Simulation summary

formula	space group	case	theory	remark	A_iso(⁴⁷Ti) [MHz]
anatase titanium(IV) oxide	I41/amd	N–N complex (N_O–N_O), charge +1, spin 1/2, about Cs symmetry, nucleus: Ti with 4 O at 1.88 to 1.93 Å and 2 N at 1.93 to 2.09 Å, 2.09 Å from the atom with the most spin	r2SCAN on HSE06 geometries	hardly checked against measurements for such a metal; this charge is never the stable one; much of the isotropic part may be the PAW potential's error; the orbital term is left out, and may be large; in a test radical the isotropic part was over 25% off the all-electron value	3.94